DFT results

r²SCAN predicts that VCrFeAl (F-43m, no. 216) has a states at the Fermi level per eV per atom of its element (V 3d) of 0.53, a states at the Fermi level per eV per atom of its element (Cr 3d) of 1.13, a states at the Fermi level per eV per atom of its element (Fe 3d) of 1.01 and a states at the Fermi level per eV per atom of its element (Al 3p) of 0.077.
r2SCAN+U predicts that K2NaV3F12 (R-3) has a distance to the next valence band of its spin of 0.00 eV.
HSE gives Sr2EuTe3 (P-3m1, no. 164) a theoretical least direct gap of 1.87 eV.
r2SCAN+U predicts that KMo5O13 (P21, no. 4) has a theoretical least direct gap slope with log volume of 4.33 eV, a log moment slope with log volume of 0.16 and a hydrostatic bulk modulus of 117 GPa.
r²SCAN predicts that Sr2ZnTiS5 (Cmc21, no. 36) has an electron mass (along a) of 0.34 m_e and an electron mass (along c) of 3.4 m_e.
r2SCAN+rVV10 predicts that the 151Eu Mössbauer spectrum of EuSnP (P4/nmm, no. 129) has an isomer shift against EuF3 (Eu) of -8.5 mm/s, a quadrupole coupling (Eu) of 17.51 mm/s, a field gradient Vzz (Eu) of 13.9 ×10²¹ V/m² and a field gradient's asymmetry (Eu) of 0.00.
r²SCAN predicts that MnIn2AlS6 (C2/c, no. 15) has a quadrupole coupling size (In) of 118 MHz, a highest NQR line (In) of 18.6 MHz, a field gradient Vzz (Al) of 0.71 ×10²¹ V/m², a field gradient's asymmetry (Al) of 0.16, a quadrupole coupling size (Al) of 2.51 MHz and a highest NQR line (Al) of 0.748 MHz.
r²SCAN gives Cu2AgAl (Pmmn, no. 59) a mean Bader charge (Cu) of -0.35 e, a mean Bader charge (Ag) of -0.71 e and a mean Bader charge (Al) of 1.41 e.